DFT results

(100) VTiO4 surface (space group No. 65), slab thickness = 6.5 Å by DFT-PBE -> largest spin moment on one atom 0.974 μB
1T-SnSe2 (space group P-3m1), sheet, 2 layers by rev-vdW-DF2 -> calculated smallest direct gap 0.846 eV; vs measured: bulk SnSe2 (CdI2 type (C6), P-3m1): smallest direct gap 1.62 eV (direct transition, optical absorption)